First-principles data

r2SCAN predicts that the noncentrosymmetric orthorhombic Pca2₁ polymorph of ZrO2 ((011) thin film, -3% biaxial misfit strain, collective polarization reversal passing through the tetragonal structure) (remark: not checked against measurements) has a switching barrier of 29.7 meV per formula unit and a spontaneous polarization (half the charge switched along c) of 57.8 μC/cm².
PBEsol on HSE06 geometries predicts that a Si dangling bond (backed by three Si, a centre of the Pb family) (charge 0; spin moment 1 μB; 0.8 Å into the Si0.75Ge0.25 from the interface; nearest its centre are Si at 0.0 Å, Si at 2.3 Å and Si at 2.3 Å) in a stack of SiO2 on (110)-oriented Si0.75Ge0.25 strained to match the silicon lattice (remark: atoms' shifts narrowly missed their lab check; one small model of the interface) has an initial-state Si 2p binding-energy shift caused by the defect (mean over 3 atoms 3.8 Å from the defect's centre) of 0.01 eV, an initial-state Ge 2p binding-energy shift caused by the defect (one atom 3.8 Å from the defect's centre) of 0.01 eV, an initial-state Ge 2p binding-energy shift caused by the defect (mean over 2 atoms 3.9 Å from the defect's centre) of 0.00 eV, an initial-state O 1s binding-energy shift caused by the defect (one atom 3.9 Å from the defect's centre) of -0.02 eV and an initial-state Si 2p binding-energy shift caused by the defect (one atom 3.9 Å from the defect's centre) of 0.00 eV.
PBEsol predicts that the band of the In-O stretch of O bonded to In and Mo (2 modes per cell) at the reacting site after the step MoO2Cl2 → MoO2Cl* + Cl* on bare C-type In2O3(111) (lateral cell size 1.8 nm²) (remark: such values missed their lab check in r2SCAN+rVV10; other bonds also changed, which the equation doesn't show; the product may have lower forms; less sure, as it couples to atoms that were held) has a harmonic wavenumber (intensity-weighted mean) of 339 cm-1.
r2SCAN+rVV10 predicts that the reaction Se-Se + H2O → Se-OH + H-Se of one molecule with one Se-Se bond in a-As2Se3 (at one 2.46 Å bond picked for a low transition state, with the attacked Se bonded to 1 As and 1 Se, and the leaving Se to 1 As and 1 Se at an angle of 80° to the bond, with the molecule beside it, before it reacts) (remark: a learned potential made the glass) has a distance from the attacked Se to the leaving Se of 2.45 Å, a distance from the attacked Se to the molecule's O of 5.00 Å, a distance from the molecule's O to the transferred H of 0.98 Å and a distance from the leaving Se to the transferred H of 4.07 Å.
r2SCAN+rVV10 predicts that layered hexagonal Zn0.67Mg0.33O, held flat, with La substituted on 12.5% of cation sites and 6.25% of cation sites left vacant for charge compensation (zero pressure, one Zn23Mg16La6O48 SQS) (remark: not checked against measurements) has an energy relative to the wurtzite phase of 79.9 meV per formula unit.
r2SCAN+rVV10 predicts that the band of the rock of NH2 bonded to Si (one mode per cell) at the reacting site after the step NH3(g) → NH2* + H* (at the two atoms of one dimer (bare Si and bare Si)) on clean Si(001)-2×1 (2.4 nm² cell) (remark: not checked against measurements; the product may have lower forms) has an infrared intensity (per cell, field normal to the surface) of 0.0 km/mol.
B2GP-PLYP-D3(BJ)//ωB97X-D3(BJ) gives gaseous Ni(OH)(dmamp) (name: (1-dimethylamino-2-methyl-2-propoxo)(hydroxo)nickel) (remark: not checked against measurements; an electronic state is unsure) a vertical ionization energy of 8.88 eV.
r2SCAN+rVV10 predicts that polar orthorhombic (Pca21) Hf0.5Zr0.5O2 with Ba on 3.12% of the cation sites and compensating vacancies on 1.56% of the O sites (epitaxially strained to the (001) plane of the polar phase at 0% biaxial strain, in its own lowest-energy orientation, single Zr16Hf15BaO63 SQS) has a mean Bader charge of Ba of 1.53 e, a mean Bader charge of Hf of 2.73 e, a mean Bader charge of Zr of 2.68 e and a mean Bader charge of O of -1.35 e.
r2SCAN ΔSCF predicts that an O atom (of a hydroxyl; neighbours Ga at 1.90 Å (which has 4 O), Zn at 2.20 Å (4 O), In at 2.34 Å (6 O); H at 0.979 Å; 0.98 Å from the defect) at two interstitial H from a split H2 (charge 0; as one H on metal and a hydroxyl; the metals nearest to either H are Zn at 1.6 Å, Zn at 1.9 Å, Ga at 2.3 Å, Zn at 2.5 Å and In at 2.7 Å) in amorphous In-Ga-Zn oxide (In:Ga:Zn = 3:1:2) (remark: a learned potential made the glass; includes a lasting rearrangement of the glass) has a core-level O 1s binding-energy shift (relative to its element's mean in the defect-free film) of 2.44 eV.
r2SCAN+rVV10 predicts that Al on S's site in free-standing monolayer 1T-HfS2 (remark: depends on the cell's size; a lower bound, as the guest's own compounds aren't counted; not checked against measurements) has a formation energy when neutral (Hf-rich, with Al from fcc Al) of 2.39 eV and a formation energy when neutral (S-rich, with Al from fcc Al) of 4.99 eV.
ωB97M-V//r2SCAN+rVV10 gives the etch step (*Ge)2(*GeH)Ge(SH) + HF(g) + H2O(g) → (*Ge)2GeF(SH) + *GeH2 + H2O(g) (HF breaking the Ge-Ge dimer bond, with H2O as the proton's relay) on Ge(100)-(2×1), with one SH and one H on each dimer, and every SH on the same side of the row (at a site where one Ge atom starts bonded to S at 2.26, Ge at 2.45, Ge at 2.46, Ge at 2.50 Å, 1.28 nm² cell) (remark: not checked against measurements) a co-adsorption energy of both molecules before reaction (negative if bound) of -1.06 eV, a reaction energy (from the separated reactants to the separated products) of -0.46 eV, a reaction energy (from the separated reactants to the adsorbed products, before desorption) of -0.83 eV and a desorption energy of the gaseous product of 0.36 eV.
r2SCAN gives the recoil ejection of Cl from the surface of chlorinated monoclinic-phase HfO2(-111), 2.3 nm⁻² terminal Cl plus 6.9 nm⁻² bridging Cl (PKA: Cl with 3 Cl–Hf bonds to the surface, depth from topmost atom: 0.47 Å, direction: outward normal, cell: 1.31 nm², temperature: 0 K) (remark: not checked against measurements) a frozen-atom removal energy (to take neutral Cl far away with every atom frozen) of 5.04 eV.
HSE06 predicts that Co at an interstitial site (Co_i) in A-type lanthanum oxide (μ_i = μ_i(pure element) for every species) (remark: a lower state may be missing; a hybrid suits this metal reservoir poorly; not checked against measurements) has a formation energy with Fermi level in mid gap of 1.82 eV, a most stable charge with Fermi level in mid gap of 1 e, a formation energy with Fermi level at valence band top (charge +4) of -4.30 eV, a formation energy with Fermi level at valence band top (charge +3) of -3.83 eV, a formation energy with Fermi level at valence band top (charge +2) of -3.23 eV and a formation energy with Fermi level at valence band top (charge +1) of -0.80 eV.
HSE06 predicts that Nb on Hf's site near the interface of amorphous HfO2 on amorphous SiO2 (0.2 Å into the amorphous HfO2 from interface 2, at a site bonded to 7 O) (remark: one site in one model; a metastable level; the glass itself may hold the carrier; not converged with the cell's size; this method missed its lab check; includes rebonding) has a vertical level above valence band of amorphous HfO2 (charge -1 to -2) of 5.85 eV, a relaxation energy after the vertical transition (charge -1 to -2) of 1.11 eV, a vertical level above valence band of amorphous HfO2 (charge -2 to -1) of 3.65 eV, a relaxation energy after the vertical transition (charge -2 to -1) of 1.09 eV and a mass-weighted displacement ΔQ between the charge states (-1/-2) of 10.4 amu^½ Å.
r2SCAN gives an O atom (neighbours Ga at 1.91 Å (which has 4 O), Zn at 2.05 Å (4 O), In at 2.27 Å (5 O), In at 2.32 Å (5 O); 2.73 Å from the defect) at an O vacancy (charge 0; the missing O was bonded to 3 In; nearest metals In at 1.7 Å, In at 1.9 Å, In at 2.0 Å, In at 3.6 Å and Zn at 3.7 Å) in amorphous In-Ga-Zn oxide (In:Ga:Zn = 3:1:1) (remark: not checked against measurements; a learned potential made the glass; with the core hole its sign may differ) an initial-state O 1s binding-energy shift (relative to its element's mean in the defect-free film) of 0.50 eV and an initial-state O 1s binding-energy shift (relative to the same atom without the defect) of 0.29 eV.
ωB97M-V with measured sublimation enthalpies and rev-vdW-DF2's formation energy of the solid gives the reaction 5 TiCl4(g) + 13 SiH3CH3(g) → Ti5Si3(s) + 10 SiCl2(g) + 13 H2(g) + 13 CH4(g) (remark: this method missed its lab check) a reaction enthalpy at 298 K of 7.83 eV.
rev-vdW-DF2 gives the breakup of surface-bound HCOOH into adsorbed HCO and OH fragments on the (110) face of molybdenum already carrying 2.7 CH2CHCH2 per square nanometer (simulation cell of 1.12 nm² in the surface plane) (remark: this method missed its lab check on clean surfaces' barriers) an activation barrier from the adsorbed reactant of 0.32 eV.
TASK gives N on C's site near the interface of SiO2 on the polar faces of 4H-SiC (3.9 Å into the 4H-SiC from interface 1, the Si face, (0001), of 4H-SiC against SiO2, at a site bonded to 4 Si) (remark: one site in one model; a charge may be bound only by the small cell; the same calculation in HSE06 missed its lab check) an effective correlation energy U (charge 0) of -0.54 eV.
HSE06 gives Fe on Ga's site next to interstitial N in wurtzite GaN (space group P63mc) (charge 0, spin 2, about Cs symmetry, nucleus: Ga with 4 N at 1.86 to 1.92 Å, 3.49 Å from the atom with the most spin) (remark: the isotropic part lacks core polarization) an isotropic ⁶⁹Ga hyperfine coupling a of -18.5 MHz and an axial ⁶⁹Ga hyperfine coupling b (A∥ = a + 2b) of -2.61 MHz.
PBEsol on r2SCAN geometries gives vacancy-mediated migration of In in orthorhombic titanium monosilicide (space group Pnma) (Si-site substitution plus Si vacancy, b < c < a cell convention) (remark: the same calculation in r2SCAN missed its lab check) an activation energy of diffusion at a fixed vacancy concentration of 2.96 eV.
HSE06 ΔSCF on r2SCAN geometries gives a Zn atom (neighbours O at 2.00, 2.02 and 2.08 Å; H at 1.67 Å; nearest metal Zn at 2.58 Å; 1.67 Å from the defect) at an O vacancy holding one H (charge -1; as H on metal; the missing O was bonded to 4 Zn; nearest metals Zn at 1.7 Å, Zn at 1.8 Å, Zn at 1.9 Å, Zn at 2.1 Å and Zn at 3.2 Å) in amorphous In-Zn-O with In:Zn = 1:5 (remark: not checked against measurements; a learned potential made the glass; it may ionize in a larger cell; metals trap two of the electrons, and in HSE06 such forms are almost never as stable as charge +1; without the cell's charged background, about 0.2 eV higher per unit of positive charge) a core-level Zn 2p binding-energy shift (relative to its element's mean in the defect-free film) of -0.13 eV.
r2SCAN+rVV10 predicts that the band of the Si-O stretch of OH bonded to Si (mixed with the motion of the slab's own bonds; the lower in wavenumber of 2 such; 2 modes per cell) at the reacting site before the step O-H* + O-HfBr3* → (O)2HfBr2* + HBr (earlier: HfBr4 binds at O-H and loses Br as HBr) on a-SiO2 terminated by OH at an areal density of 4.1 nm⁻² (lateral cell size 1.5 nm²) (remark: such values missed their lab check in r2SCAN+rVV10; one small patch, and a learned potential made the glass) has a harmonic wavenumber (intensity-weighted mean) of 974 cm-1 and a harmonic wavenumber with D in place of H of 956 cm-1.
r2SCAN+rVV10//rev-vdW-DF2 predicts that HBr adsorbed on the Si-terminated Mo3Si(110) surface pre-covered by 7.4 Br nm⁻² (simulation cell of 1.35 nm² in the surface plane) (remark: the same calculation in rev-vdW-DF2 missed its lab check on clean surfaces) has an adsorption energy (negative if bound) of -0.28 eV.
DD-PBE0 on HSE06 geometries predicts that Li substituting for Al neighboring Ge substituting for Al (Li_Al–Ge_Al) in w-aluminum nitride (charge 0, spin 1/2, about Cs symmetry, nucleus: Ge with 4 N at 1.82 to 1.89 Å, part of the defect, 4.93 Å from the atom with the most spin) (remark: the isotropic part lacks core polarization) has an isotropic ⁷³Ge hyperfine coupling a of -0.15 MHz and an axial ⁷³Ge hyperfine coupling b (A∥ = a + 2b) of -0.11 MHz.